{"formula": "tetragonal YRhBi2", "sg": "P4/nmm, #129", "xc": "r²SCAN+SOC", "average DOS within approximately ±0.4 eV of the Fermi level [states/eV per atom]": 0.660}
{"formula": "tetragonal Cr3Ni12Zn", "sg": "P4/mmm, #123", "case": "point defect Pd_Ni (site 1 of 5), 8.33% Pd doping", "xc": "r²SCAN+rVV10", "average DOS within approximately ±0.4 eV of the Fermi level [states/eV per atom]": 1.080, "spin polarization near E_F [%]": 29.68, "cell spin magnetic moment [Bohr magnetons]": 8.178, "maximum spin magnetic moment on a single atom [Bohr magnetons]": 3.022}
{"formula": "tetragonal ordered LaAu2In0.5Ga1.5", "sg": "P-4m2, #115", "xc": "DFT (r2SCAN)", "average DOS within approximately ±0.4 eV of the Fermi level [states/eV per atom]": 0.491}
{"formula": "HfZrNb2N4", "sg": "P-6m2", "xc": "hybrid DFT (HSE06)", "average DOS within approximately ±0.4 eV of the Fermi level [states/eV per atom]": 0.301}
{"formula": "tetragonal Pt9Sn2Bi", "sg": "P4/mmm, #123", "case": "point defect Bi_Pt^0 (site 4 of 4), cell size N_atoms = 24", "xc": "OFR2", "average DOS within approximately ±0.4 eV of the Fermi level [states/eV per atom]": 0.539}
{"formula": "hexagonal LaAuAs", "sg": "P6_3/mmc, #194", "case": "point defect Ag_Au, site fraction 1/8", "xc": "DFT-PBEsol", "average DOS within approximately ±0.4 eV of the Fermi level [states/eV per atom]": 0.664}
{"formula": "tetragonal TiNb2Ru6Al3", "sg": "I4/mmm, #139", "case": "point defect Va_Ru^0 (next to 4 Al and 4 Nb), cell size N_atoms = 24", "xc": "DFT (r2SCAN)", "average DOS within approximately ±0.4 eV of the Fermi level [states/eV per atom]": 0.372}
{"formula": "monoclinic ordered Zr0.5Ti0.5CoGe", "sg": "Cm, #8", "xc": "r²SCAN+rVV10", "average DOS within approximately ±0.4 eV of the Fermi level [states/eV per atom]": 0.714, "energy of mixing ΔE_mix (reference states: TiCoGe and ZrCoGe, both in space group P63mc) [meV per atom]": -4.866}
{"formula": "La4P3F", "sg": "Cmmm", "case": "B substituting for P (site 1 of 2), 1 in 12", "xc": "DFT-PBEsol", "average DOS within approximately ±0.4 eV of the Fermi level [states/eV per atom]": 0.429}
{"formula": "monoclinic In6Se3S2", "sg": "C2/m, #12", "case": "point defect S_i^0, cell size N_atoms = 33", "xc": "MS0", "average DOS within approximately ±0.4 eV of the Fermi level [states/eV per atom]": 0.251}
{"formula": "hexagonal Zr3AlN2", "sg": "P6_3/mmc, #194", "case": "point defect Hf_Zr (6-fold site), site fraction 1/24", "xc": "hybrid DFT (HSE06)", "average DOS within approximately ±0.4 eV of the Fermi level [states/eV per atom]": 0.336}
{"formula": "tetragonal Mg3Pd12Ga", "sg": "P4/mmm, #123", "case": "point defect Cd_Pd (site 4 of 5), site fraction 1/24", "xc": "DFT (r2SCAN)", "average DOS within approximately ±0.4 eV of the Fermi level [states/eV per atom]": 0.712}